Calculated properties

HISS run on TaNb5 in Cmmm, no. 65 finished: theoretical band gap = 0.00 eV